Al3Sc(111)/VSi-ended V3Si(001) stack
functional: r2SCAN+rVV10
work of separation: 3.34 J/m²
work of adhesion (at most twice the metal's surface energy): 3.00 J/m²
contact angle: 0 degrees
spacing: 2.14 Å

CaGe2O5(10-1) (P-1) deposited on BaMoO4(101) (I4_1/a)
functional: r2SCAN+rVV10
work of separation: 0.83 J/m²
shortest distance across: 2.37 Å
interface dipole: 0.60 eV

V3B4(001) (Immm) deposited on GaS(0001) (P6_3/mmc)
functional: r2SCAN+rVV10
remark: this method failed a lab check: work of separation
work of separation: 1.50 J/m²

InSb(110) (F-43m) deposited on HoNiSb(110) (F-43m)
functional: r2SCAN+rVV10
work of separation: 1.81 J/m²
shortest distance across: 2.62 Å
interface dipole: 0.28 eV

Pnma PtSi(101) on P-4m2 InGaP2(112) [zincblende (110)]
functional: r2SCAN+rVV10
remark: this method failed a lab check: work of separation
work of separation: 1.68 J/m²

Ag2MoO4(111) (Fd-3m) deposited on InGaO3(0001) (P6_3/mmc)
functional: r2SCAN+rVV10
work of separation: 1.30 J/m²
shortest distance across: 1.88 Å
interface dipole: 0.70 eV

Cmcm HfTe5(010) on Fm-3m Mg2Si(111)
functional: r2SCAN+rVV10
remark: this method failed a lab check: work of separation
work of separation: 0.36 J/m²

BaO(100) (Fm-3m) deposited on BaHCl(001) (P4/nmm)
functional: r2SCAN+rVV10
work of separation: 0.26 J/m²
shortest distance across: 3.25 Å
interface dipole: -0.10 eV

MgCN2(01-12) (R-3m) deposited on ZnTe(100) (F-43m)
functional: r2SCAN+rVV10
work of separation: 0.36 J/m²
shortest distance across: 2.11 Å
interface dipole: -0.99 eV

Nb2Se3(10-1) (P2_1/m) deposited on Rh2O3(001) (Pbcn)
functional: r2SCAN+rVV10
remark: this method failed a lab check: work of separation
work of separation: 1.29 J/m²

Cd(0001)/CaO(001) stack
functional: r2SCAN+rVV10
remark: this method failed a lab check: a work of adhesion's change between two substrates
work of separation: 0.61 J/m²
work of adhesion (at most twice the metal's surface energy): 0.61 J/m²
contact angle: 71 degrees

Rh(111)/PdCoO2(01−12) stack
functional: r2SCAN+rVV10
work of separation: 2.49 J/m²
work of adhesion (at most twice the metal's surface energy): 2.49 J/m²
contact angle: 94 degrees
spacing: 1.92 Å

P-3m1 Er2O2Se(0001) on Pm-3m CsHgF3(100)
functional: r2SCAN+rVV10
work of separation: 1.50 J/m²
shortest distance across: 2.10 Å
interface dipole: 0.10 eV

WSe2(0001) (P6_3/mmc) deposited on Al5C3N(0001) (P6_3/mmc)
functional: r2SCAN+rVV10
work of separation: 0.54 J/m²
shortest distance across: 2.86 Å
interface dipole: -0.13 eV

SrPd2(110) (Fd-3m) deposited on TiH2(112) (I4/mmm)
functional: r2SCAN+rVV10
work of separation: 2.28 J/m²
shortest distance across: 1.85 Å
contact potential: 0.56 eV

Ga2AsP(001) (P-4m2) [zincblende (100)] deposited on InGa3N4(010) (Cm) [wurtzite (11-20)]
functional: r2SCAN+rVV10
work of separation: 1.77 J/m²
shortest distance across: 1.90 Å
interface dipole: -0.39 eV

Cs2PtC2(10-10) (P-3m1) deposited on SrCO3(100) (Pnma)
functional: r2SCAN+rVV10
work of separation: 0.21 J/m²
shortest distance across: 3.05 Å
interface dipole: -0.29 eV

Cu3Au(100) (Pm-3m) deposited on NbO(100) (Pm-3m)
functional: r2SCAN+rVV10
work of separation: 3.29 J/m²
shortest distance across: 2.29 Å
contact potential: 1.12 eV

Ta2Se(001) (P4/nmm) deposited on Lu2O3(100) (Ia-3)
functional: r2SCAN+rVV10
remark: this method failed a lab check: work of separation
work of separation: 0.84 J/m²

InPS4(100) (I-4) deposited on CaCl2(110) (Pnnm)
functional: r2SCAN+rVV10
work of separation: 0.44 J/m²
shortest distance across: 2.49 Å
interface dipole: 0.02 eV

In(101) on CoSi2(111) (fluorite structure)
functional: r2SCAN+rVV10
work of separation: 1.83 J/m²
work of adhesion (at most twice the metal's surface energy): 1.03 J/m²
contact angle: 0 degrees
spacing: 2.34 Å

BeTe(110) (F-43m) deposited on Al2O3(100) (C2/m)
functional: r2SCAN+rVV10
work of separation: 0.25 J/m²
shortest distance across: 3.38 Å
interface dipole: -0.35 eV

Pd20Te7(01-12) (R-3) deposited on HgCdO2(11-1) (C2/m)
functional: r2SCAN+rVV10
remark: this method failed a lab check: work of separation
work of separation: 0.98 J/m²

P3121 GaAsO4(01-12) on P21/m TiS3(001)
functional: r2SCAN+rVV10
work of separation: 0.26 J/m²
shortest distance across: 2.49 Å
interface dipole: 1.30 eV

Mn2Au(001) (I4/mmm) deposited on AgTcO4(001) (I4_1/a)
functional: r2SCAN+rVV10
remark: this method failed a lab check: work of separation
work of separation: 3.25 J/m²

LaMg3(111) (Fm-3m) deposited on MoSe2(0001) (P6_3/mmc)
functional: r2SCAN+rVV10
remark: this method failed a lab check: work of separation
work of separation: 1.11 J/m²

Mo5Si3(110) (I4/mcm) deposited on AlTaO4(010) (Pbcn)
functional: r2SCAN+rVV10
remark: this method failed a lab check: work of separation
work of separation: 1.60 J/m²

Im-3m Nb(110) on I4/mmm Bi2O2Se(101)
functional: r2SCAN+rVV10
remark: this method failed a lab check: work of separation
work of separation: 3.30 J/m²

4H SiC(11-20) deposited on SiO2(10-10) (P3_221)
functional: r2SCAN+rVV10
work of separation: 3.15 J/m²
shortest distance across: 1.64 Å
interface dipole: 0.41 eV

Pt2TlS3 in bilayer form
functional: r2SCAN+rVV10
work of separation: 0.478 J/m²
shear stiffness: 38.2 GPa/nm
gap between the layers' outermost nuclei: 1.405 Å

Fm-3m Pt(100) on P43212 ZnP2(001)
functional: r2SCAN+rVV10
remark: this method failed a lab check: work of separation
work of separation: 2.75 J/m²

Pm-3n Nb3Te(110) on P4/mmm FePt(100)
functional: r2SCAN+rVV10
work of separation: 4.79 J/m²
shortest distance across: 2.54 Å
contact potential: -1.16 eV